Computed values

DFT (PBEsol) run on AlB2As3 [P3m1] (remark: without LO-TO splitting) finished: top zone-centre optical mode = 662 cm⁻¹
hybrid DFT (HSE06) run on intermetallic Y4FeRuNi2 [I4/mmm], -2.25% (110) biaxial strain (remark: without LO-TO splitting) finished: top zone-centre optical mode = 234 cm⁻¹